Q: What does DFT-HSE06 give for Ca16Bi31SbO64 (Cm)?
A: The calculated band gap is 2.7 eV.

Task: estimate the r2SCAN+rVV10 result for alpha-silicon nitride.
Answer: calculated density 3.20 g/cm3, decomposition energy ΔE_d (compound minus competing phases) -515 meV per atom and cohesive energy of the solid 6.14 eV atom⁻¹
In the lab, it shows a density of 3.19 g/cm³ (α) and a cohesive energy of 3993.2 kJ/mol (α).

Q: What does DFT-r2SCAN give for Co25Ru4 (I-43m)?
A: The V/N is 11 Å3/atom.

Q: What does r2SCAN+rVV10 give for BaPd2Zn3 (Cmcm)?
A: The V/N is 20 Å3/atom.

Q: What does an optimally tuned hybrid (PBE-based, with a spin-orbit correction) give for BaSr4Au2O8 (I4/mmm)?
A: The calculated direct–fundamental bandgap difference (optimally tuned hybrid functional) is 0.00 eV.

Task: estimate the DFT-r2SCAN result for Cu2GaGePS3 (Cm).
Answer: calculated density 4.41 g/cm3, decomposition energy ΔE_d (compound minus competing phases) 16 meV per atom and cohesive energy of the solid 3.83 eV atom⁻¹

Task: estimate the r2SCAN+rVV10 result for Rb3Mg2Cl7 (I4/mmm).
Answer: E_f -2.3 eV atom⁻¹

Task: estimate the DFT-r2SCAN result for Ba3BiRu2O9 (C2/c).
Answer: E_f -2.0 eV atom⁻¹

Q: What does r2SCAN+rVV10 give for RbLiSnO2 (C2/m)?
A: The calculated density is 4.19 g/cm3, the decomposition energy ΔE_d (compound minus competing phases) is 94 meV per atom and the cohesive energy of the solid is 3.97 eV atom⁻¹.

Q: What does r2SCAN+U give for MnVO3 (P-1)?
A: The magnetic moment is 0.0 Bohr magnetons per atom.

Task: estimate the DFT-r2SCAN result for a (001) slab of Rh7Bi4S4 (C2/m).
Answer: work function Φ 4.6 eV

Q: What does DFT-r2SCAN give for interstitial H in CaCu9Ga2 (I41/amd)?
A: The interstitial hydrogen binding energy is 0.08 eV, the lattice volume expansion due to a single hydrogen interstitial is 2.1 Å^3 and the change in total magnetization of the cell upon insertion of one H atom is 0.00 μ_B.

Q: What does DFT-r2SCAN give for the (101) surface of Mo13O33 (C2)?
A: The work function Φ is 4.6 eV.

Q: What does DFT-HSE06 give for Ag16Zn8TiSi7Se32 (I-4)?
A: The magnetic moment is 0.0 Bohr magnetons per atom.

Q: What does optB88-vdW give for In3Te4 (R-3m)?
A: The magnetic moment is 0.0 Bohr magnetons per atom.

Task: estimate the DFT-r2SCAN result for CdZnTe2 (P-4m2).
Answer: crystal elongation from the Wulff construction 1, flatness of the Wulff polyhedron 1.02, area fraction of the dominant facet family in the Wulff shape 68 %, average surface energy of the equilibrium crystal shape 0.28 J/m^2, nanoparticle formation energy (size 5 nm) -0.482 eV atom⁻¹ and particle sphericity from the Wulff construction 0.91

Task: estimate the DFT-r2SCAN result for a (112) slab of Pd5AlGe (P4/mmm) (remark: on (112), nearest to Pd).
Answer: activation barrier E_a for H2S(ads) dissociation calculated with the r2SCAN functional 0.09 eV, r2SCAN TS energy for H2S dissociation relative to the gas-phase molecule and clean surface -0.74 eV and H2S dissociated-state energy with the fragments next to each other (r2SCAN meta-GGA) -1.38 eV

Q: What does r2SCAN+rVV10 give for a neutral Se vacancy in Sc2InSe (P63/mmc)?
A: The vacancy-induced change in total magnetic moment is 0.00 μ_B.

Task: estimate the r2SCAN+U result for KYMnWO6 (P21).
Answer: E_f -2.7 eV atom⁻¹

Q: What does DFT-HSE06 give for Fe2Ge3O8 (C2/m)?
A: The calculated minimum direct energy gap is 2.52 eV, the calculated density is 5.53 g/cm3 and the decomposition energy ΔE_d (compound minus competing phases) is 27 meV per atom.

Task: estimate the r2SCAN, against HSE06's band edges result for Co incorporated on the Ge sublattice in Ge3N4 (germanium nitride) (P31c).
Answer: donor level below the CBM 3.16 eV, acceptor ionisation energy (E_A − E_V) 1.56 eV and depth of the defect's deepest level from the nearer band edge 1.56 eV

Q: What does DFT-HSE06 give for HfSnO4 (Cmmm)?
A: The electron complexity factor (HSE06) is 1, the HSE06 electron effective mass along the lightest direction is 0.34 mₑ, the largest principal electron effective mass (HSE06) is 0.44 mₑ, the min[E_CB2(k) − E_CB1(k)] for k near the CBM (HSE06) is 2.06 eV, the assured n-type complexity factor calculated with the HSE06 hybrid functional is 1 and the assured electron density-of-states effective mass (HSE06) is 0.36 mₑ.

Task: estimate the r2SCAN+U result for spiroffite (Mn2Te3O8).
Answer: bulk modulus B_0 43 GPa

Task: estimate the DFT-r2SCAN result for KHgSb (P63/mmc).
Answer: calculated density 5.78 g/cm3, decomposition energy ΔE_d (compound minus competing phases) -56 meV per atom, cohesive energy of the solid 1.75 eV atom⁻¹ and electronic density of states at the Fermi level N(E_F) 0.03 per eV per atom